Within SCAN, a sheet of HfSn2S6 (+4.8% biaxial strain in its plane) is found to have an electron affinity (EA) of 5.8 eV. Within EAM (force field), Mo$_2$NiPt (Pmm2) is found to have an atomic volume of 15 Å^3/atom. V$_5$Pd (C2/m) was studied in r2SCAN+rVV10, where its electronic density of states near the Fermi level (within about 0.2 eV) equals 0.837 states/eV per atom. AcCd$_2$BiO$_6$ (R3) ((0001) biaxial strain, ε = -1.2%) was studied in HSE06, where its lattice strain perpendicular to the (0001) planes equals 1.380 %. Within r2SCAN, ScIn$_2$SiS$_2$ (C2/c) (4 GPa) is found to have a unit cell dimension a of 6.593 angstrom, a lattice constant b of 12.60 angstrom, a lattice parameter c of 6.413 angstrom, a density of 4.903 g/cm^3, an average nearest-neighbor distance ⟨d$_{NN}$⟩ of 2.632 angstrom and a shortest In–neighbor distance in the first coordination shell of 2.683 angstrom. NiAu$_2$ (Cmcm) was studied in LDA (remark: doubtful), where its electronic density of states near the Fermi level (within about 0.4 eV) equals 1.148 states/eV per atom. Mn$_2$AlB$_2$ MAB phase was studied in v2-sregTM, where its net magnetic moment μ equals 0.1 Bohr magnetons per atom. Within r2SCAN, TiSi$_3$O$_8$ (P2/m) ((001) biaxial strain, ε = +1.5%) is found to have a hole eff. mass (directional harmonic avg.) of 1.506 m_e and a mean biaxial stress (tension positive) of 7.675 GPa. Within HSE06, Sr$_3$NiN$_2$O (P4/mmm) ((001) biaxial strain, ε = -0.75%) is found to have a largest atomic spin magnetic moment of 1.211 μB. Pt (Fm-3m) was studied in vdW-DF-cx, where its incompressibility equals 285 GPa. In the lab, it shows a bulk modulus of 278.3 GPa (300 K). CaPdIn$_6$ (P4/mmm) was studied in PET-OMAD-S (machine-learned potential), where its formation energy per atom equals -0.3 eV per atom. MnFePtCo (Imm2) (ε_[100] = -3.6%, uniaxial) was studied in HSE12s (remark: doubtful: it relaxed to a cell whose proportions differ from the given one's by over 8%), where its calculated VBM–CBM gap equals 0.0 eV.